* monoclinic hafnium dioxide, nearest-neighbor N_O–N_O pair, charge +3, spin 1/2, on the O site with 3 Hf at a mean 2.08 Å and the O site with 3 Hf at a mean 2.08 Å, about C1 symmetry, nucleus: Hf with 5 O at 2.00 to 2.11 Å and 2 N at 2.28 to 2.33 Å, 2.28 Å from the atom with the most spin: PBEsol on HSE06 geometries Voronoi spin population of the atom 0.078 electrons
* elemental silicon (Si), Y_i, charge 0, spin 3/2, about Td symmetry, nucleus: Si with 4 Si at 2.35 Å, 5.97 Å from the atom with the most spin, mean of 12 alike: HSE06 hybrid DFT (remark: the ground state is unsure; probably depends on the cell's size) Voronoi spin population of the atom 0.009 electrons, spin-up minus spin-down s occupation in the atom's PAW sphere 0.002 electrons, atomic p spin population ρp (PAW sphere) 0.001 electrons